Relaxed structures from a DFT study of atomic Cl adsorbed on Si-terminated Mo3Si(110) precovered with 8.9 C per nm²

They can include metastable forms and reference structures, such as a clean host or a free molecule. Learned potentials proposed many of the starting structures, and made any amorphous part.

A slab (C12ClMo48Si24), relaxed in rev-vdW-DF2 with the first 32 atoms held:
85
Lattice="11.9807 0 0 -3.9936 11.2955 0 0 0 22.5" pbc="T T F"
Si 5.99 0 6
Si 9.984 1.412 6
Si 1.997 2.824 6
Si 5.99 4.236 6
Si -1.997 5.648 6
Si 1.997 7.06 6
Si 5.99 8.472 6
Si -1.997 9.884 6
Mo 0.499 0.706 6.865
Mo 3.494 0.706 6.865
Mo -0.499 3.53 6.865
Mo 8.486 3.53 6.865
Mo 4.493 6.354 6.865
Mo 7.488 6.354 6.865
Mo 0.499 9.178 6.865
Mo 3.494 9.178 6.865
Mo 7.987 0.706 7.729
Mo 5.99 2.118 7.729
Mo 3.994 3.53 7.729
Mo 1.997 4.942 7.729
Mo 0 6.354 7.729
Mo -1.997 7.766 7.729
Mo 7.987 9.178 7.729
Mo 5.99 10.589 7.729
Mo 1.498 2.118 8.594
Mo 10.483 2.118 8.594
Mo 6.489 4.942 8.594
Mo 9.485 4.942 8.594
Mo 2.496 7.766 8.594
Mo 5.491 7.766 8.594
Mo -1.498 10.589 8.594
Mo 1.498 10.589 8.594
Si -0.001 4.272 9.409
Si 3.975 5.649 9.405
Si -0.052 8.441 9.445
Si 3.998 9.909 9.412
Si -3.993 11.29 9.408
Si 4.018 1.453 9.473
Si 7.929 2.744 9.456
Si 7.995 7.058 9.492
Mo 9.439 0.606 10.383
Mo 2.46 3.637 10.366
Mo 5.429 3.57 10.358
Mo 1.403 6.322 10.371
Mo -1.458 6.417 10.441
Mo 6.549 9.211 10.364
Mo 6.505 0.767 10.534
Mo -2.534 9.162 10.475
Mo 10.027 3.421 10.981
Mo 8.03 4.827 11.041
Mo 2.033 9.116 11.01
Mo 0.016 10.524 11.021
Mo 0.056 2.092 11.073
Mo 4.016 7.712 11.069
Mo 2.059 0.762 11.156
Mo 5.963 6.253 11.211
Mo 0.174 4.812 12.118
Mo 8.547 7.426 12.104
Mo 4.356 10.296 12.079
Mo 7.454 10.79 12.144
C 10.217 1.52 12.184
Mo 4.491 2.165 12.205
Mo 3.286 5.179 12.181
C 2.176 7.205 12.206
C -2.49 10.232 12.331
Mo 8.051 2.128 12.418
Mo 0.094 7.86 12.428
C 5.166 4.405 12.48
C -1.487 6.616 12.634
C 6.217 1.299 12.759
Si 6.046 8.506 12.842
Si 1.893 2.924 12.884
Si 9.747 4.944 13.003
Si 2.01 10.768 13.04
C 0.347 9.908 13.081
C 2.836 1.372 13.212
C 8.142 4.088 13.224
C 6.803 6.894 13.226
Si 6.599 5.08 13.471
C 5.969 10.229 13.541
C 1.771 4.635 13.59
Si -1.242 10.834 13.598
Si 9.521 0.689 13.856
Si 1.513 6.417 13.934
Cl -1.782 10.428 15.571

A slab (C12ClMo48Si24), relaxed in rev-vdW-DF2 with the first 32 atoms held:
85
Lattice="11.9807 0 0 -3.9936 11.2955 0 0 0 22.5" pbc="T T F"
Si 5.99 0 6
Si 9.984 1.412 6
Si 1.997 2.824 6
Si 5.99 4.236 6
Si -1.997 5.648 6
Si 1.997 7.06 6
Si 5.99 8.472 6
Si -1.997 9.884 6
Mo 0.499 0.706 6.865
Mo 3.494 0.706 6.865
Mo -0.499 3.53 6.865
Mo 8.486 3.53 6.865
Mo 4.493 6.354 6.865
Mo 7.488 6.354 6.865
Mo 0.499 9.178 6.865
Mo 3.494 9.178 6.865
Mo 7.987 0.706 7.729
Mo 5.99 2.118 7.729
Mo 3.994 3.53 7.729
Mo 1.997 4.942 7.729
Mo 0 6.354 7.729
Mo -1.997 7.766 7.729
Mo 7.987 9.178 7.729
Mo 5.99 10.589 7.729
Mo 1.498 2.118 8.594
Mo 10.483 2.118 8.594
Mo 6.489 4.942 8.594
Mo 9.485 4.942 8.594
Mo 2.496 7.766 8.594
Mo 5.491 7.766 8.594
Mo -1.498 10.589 8.594
Mo 1.498 10.589 8.594
Si 11.963 0.002 9.405
Si 7.936 2.794 9.444
Si 0.002 4.261 9.414
Si 3.994 5.643 9.407
Si 3.992 9.921 9.409
Si 4.001 1.409 9.491
Si 8.012 7.101 9.472
Si -0.058 8.392 9.454
Mo 9.391 0.673 10.373
Mo 6.53 0.769 10.44
Mo 2.557 3.563 10.364
Mo 1.453 6.252 10.382
Mo -2.559 9.216 10.356
Mo 6.453 9.286 10.367
Mo 5.453 3.513 10.475
Mo -1.48 6.414 10.536
Mo 10.018 3.47 11.015
Mo 8.001 4.879 11.019
Mo 2.038 9.067 10.98
Mo 0.041 10.474 11.042
Mo 0.022 2.066 11.069
Mo 4.05 7.74 11.073
Mo 1.969 0.604 11.21
Mo 6.052 6.411 11.155
Mo 4.553 1.775 12.103
Mo 0.367 4.647 12.08
Mo 3.464 5.141 12.143
Mo 4.168 10.459 12.119
C 10.166 1.555 12.206
C 2.231 7.167 12.183
Mo 8.485 7.813 12.203
Mo 7.28 10.827 12.181
C 5.503 4.582 12.328
Mo 8.082 2.208 12.426
Mo 0.065 7.775 12.418
C -2.82 10.053 12.475
C 6.499 0.966 12.634
Si 2.055 2.857 12.84
C -1.771 6.951 12.761
Si 5.887 8.57 12.884
Si 10.006 5.125 13.042
Si 1.759 10.59 13.003
C 8.344 4.256 13.073
C 2.809 1.244 13.225
C 6.831 7.017 13.212
C 0.153 9.734 13.226
C 1.981 4.58 13.54
Si -1.389 10.726 13.47
Si 6.752 5.183 13.594
C 5.764 10.281 13.589
Si 9.502 0.768 13.935
Si 1.536 6.336 13.856
Cl 6.218 4.767 15.566

A slab (C12ClMo48Si24), relaxed in rev-vdW-DF2 with the first 32 atoms held:
85
Lattice="11.9807 0 0 -3.9936 11.2955 0 0 0 22.5" pbc="T T F"
Si 5.99 0 6
Si 9.984 1.412 6
Si 1.997 2.824 6
Si 5.99 4.236 6
Si -1.997 5.648 6
Si 1.997 7.06 6
Si 5.99 8.472 6
Si -1.997 9.884 6
Mo 0.499 0.706 6.865
Mo 3.494 0.706 6.865
Mo -0.499 3.53 6.865
Mo 8.486 3.53 6.865
Mo 4.493 6.354 6.865
Mo 7.488 6.354 6.865
Mo 0.499 9.178 6.865
Mo 3.494 9.178 6.865
Mo 7.987 0.706 7.729
Mo 5.99 2.118 7.729
Mo 3.994 3.53 7.729
Mo 1.997 4.942 7.729
Mo 0 6.354 7.729
Mo -1.997 7.766 7.729
Mo 7.987 9.178 7.729
Mo 5.99 10.589 7.729
Mo 1.498 2.118 8.594
Mo 10.483 2.118 8.594
Mo 6.489 4.942 8.594
Mo 9.485 4.942 8.594
Mo 2.496 7.766 8.594
Mo 5.491 7.766 8.594
Mo -1.498 10.589 8.594
Mo 1.498 10.589 8.594
Si 4.013 1.462 9.435
Si -0.012 4.241 9.405
Si 3.994 5.642 9.419
Si -0.03 8.431 9.418
Si 3.966 9.89 9.44
Si 7.968 11.291 9.399
Si 7.952 2.771 9.482
Si 7.976 7.118 9.453
Mo 9.41 0.646 10.393
Mo 5.465 3.529 10.447
Mo 2.504 3.57 10.376
Mo 1.447 6.263 10.375
Mo -1.491 6.422 10.381
Mo -2.526 9.191 10.368
Mo 6.496 9.256 10.368
Mo 6.529 0.743 10.521
Mo 0.02 10.602 10.932
Mo 8.024 4.961 10.958
Mo -0.01 2.055 11.086
Mo 10.013 3.548 11.136
Mo 3.989 7.72 11.116
Mo 1.941 9.054 11.111
Mo 1.939 0.636 11.185
Mo 6.013 6.391 11.204
Mo 4.407 1.871 12.046
Mo 0.301 4.715 12.044
Mo 3.44 5.1 12.137
Mo 8.483 7.741 12.107
Mo 4.314 10.323 12.091
C 10.194 1.524 12.212
Mo -0.115 7.734 12.176
Mo 7.359 10.79 12.185
C 2.143 7.105 12.282
Mo 8.101 2.179 12.425
C 5.442 4.566 12.364
C -2.726 9.978 12.463
C 6.258 1.302 12.669
Si 1.954 2.881 12.905
Si 9.929 5.689 12.886
Si 5.969 8.521 12.914
C 0.357 9.773 12.902
C 8.559 4.243 12.959
Si 1.979 10.762 13.028
C 2.743 1.256 13.206
C 6.872 6.976 13.253
Si -1.238 10.703 13.336
Si 6.892 5.129 13.4
C -0.317 6.131 13.525
C 2.099 4.566 13.628
C 5.875 10.236 13.608
Si 9.461 0.696 13.895
Si 1.487 6.255 13.932
Cl 2.121 7.29 15.608

A slab (C12Mo48Si24), relaxed in rev-vdW-DF2 with the first 32 atoms held:
84
Lattice="11.9807 0 0 -3.9936 11.2955 0 0 0 22.5" pbc="T T F"
Si 5.99 0 6
Si 9.984 1.412 6
Si 1.997 2.824 6
Si 5.99 4.236 6
Si -1.997 5.648 6
Si 1.997 7.06 6
Si 5.99 8.472 6
Si -1.997 9.884 6
Mo 0.499 0.706 6.865
Mo 3.494 0.706 6.865
Mo -0.499 3.53 6.865
Mo 8.486 3.53 6.865
Mo 4.493 6.354 6.865
Mo 7.488 6.354 6.865
Mo 0.499 9.178 6.865
Mo 3.494 9.178 6.865
Mo 7.987 0.706 7.729
Mo 5.99 2.118 7.729
Mo 3.994 3.53 7.729
Mo 1.997 4.942 7.729
Mo 0 6.354 7.729
Mo -1.997 7.766 7.729
Mo 7.987 9.178 7.729
Mo 5.99 10.589 7.729
Mo 1.498 2.118 8.594
Mo 10.483 2.118 8.594
Mo 6.489 4.942 8.594
Mo 9.485 4.942 8.594
Mo 2.496 7.766 8.594
Mo 5.491 7.766 8.594
Mo -1.498 10.589 8.594
Mo 1.498 10.589 8.594
Si -0.006 4.273 9.411
Si 3.973 5.646 9.403
Si 3.998 9.911 9.405
Si -3.987 11.291 9.415
Si 4.001 1.454 9.479
Si 7.929 2.747 9.451
Si 7.999 7.068 9.492
Si -0.055 8.442 9.452
Mo 9.433 0.614 10.375
Mo 2.447 3.641 10.364
Mo 5.433 3.562 10.354
Mo 1.402 6.322 10.369
Mo -1.466 6.418 10.436
Mo 6.54 9.215 10.362
Mo 6.508 0.768 10.538
Mo -2.53 9.182 10.486
Mo 10.022 3.421 10.983
Mo 8.025 4.826 11.04
Mo 2.045 9.113 11.001
Mo 0.045 10.534 11.013
Mo 0.049 2.088 11.079
Mo 4.022 7.706 11.068
Mo 2.056 0.743 11.21
Mo 5.961 6.247 11.207
Mo 0.164 4.821 12.118
Mo 8.534 7.435 12.099
Mo 4.359 10.294 12.065
C 10.2 1.52 12.188
Mo 4.503 2.185 12.194
Mo 3.281 5.184 12.179
C 2.178 7.209 12.198
Mo 7.417 10.799 12.155
Mo 8.037 2.129 12.417
Mo 0.086 7.854 12.403
C -2.582 10.243 12.385
C 5.161 4.409 12.478
C -1.506 6.63 12.639
C 6.203 1.293 12.775
Si 6.038 8.503 12.84
Si 1.872 2.952 12.884
Si 9.738 4.952 13.002
Si 2.041 10.76 13.044
C 0.377 9.885 13.069
C 2.824 1.425 13.237
C 8.135 4.089 13.223
C 6.801 6.895 13.227
Si 6.593 5.081 13.47
Si -1.192 10.877 13.454
C 1.768 4.652 13.598
C 5.943 10.223 13.552
Si 9.493 0.685 13.861
Si 1.506 6.432 13.924
